DFT results

compound & space group & case & method & remark & result \\
\hline
half-Heusler NbCoGe & - & neutral vacant Nb site, supercell size: 48 atoms & r2SCAN & - & net spin magnetization integrated over the cell 1 μ_B; largest atomic spin magnetic moment 0.447 μ_B \\
Rb(001) surface & I4/mmm, tetragonal & t$_{film}$ = 5.3 Å & HSE06 & doubtful & density of electronic states g(E) within roughly 0.2 eV on either side of the Fermi level 1.173 states/eV per atom \\